Simulation summary

CH3C(CH2)OH on Rh(211) by rev-vdW-DF2 -> d_min(C–Rh), adsorbate C to surface Rh 2.14 Å, d_min(O–Rh), adsorbate O to surface Rh 2.29 Å, longest C–C bond in the adsorbed species 1.50 Å, d(C–O) in the adsorbate 1.43 Å